We ran r²SCAN on HSE06 geometries on the Al<sub>Hf</sub>–Al<sub>Hf</sub> center in m-hafnium oxide (charge -1, spin 1/2, about C1 symmetry, nucleus: O with 1 Al at 1.85 Å and 2 Hf at 2.17 to 2.20 Å, 2.38 Å from the atom with the most spin) (remark: this charge is never the stable one) and found that its electric quadrupole interaction constant eQV_zz/h of O-17 is -2.78 MHz and its Voronoi atomic spin population ρ is 0.218 electrons.

When the H<sub>i</sub>–Zn<sub>Al</sub> center in alpha-alumina (charge +1, spin 1/2, about C1 symmetry, nucleus: O with 3 Al at 1.87 to 1.90 Å and 1 Zn at 2.23 Å, 2.63 Å from the atom with the most spin) is calculated with r²SCAN on HSE06 geometries, the electric quadrupole interaction constant eQV_zz/h of O-17 is 2.78 MHz and the Voronoi atomic spin population ρ is 0.045 electrons.

We ran r²SCAN on HSE06 geometries on the V<sub>O</sub>–Ca<sub>Zr</sub> center in monoclinic zirconia (P2<sub>1</sub>/c, #14) (charge +1, spin 1/2, on the O site with 3 Zr at a mean 2.09 Å, about C1 symmetry, nucleus: O with 3 Zr at 2.03 to 2.17 Å, 2.96 Å from the atom with the most spin) (remark: this charge is never the stable one) and found that its electric quadrupole interaction constant eQV_zz/h of O-17 is -0.91 MHz and its Voronoi atomic spin population ρ is 0.027 electrons.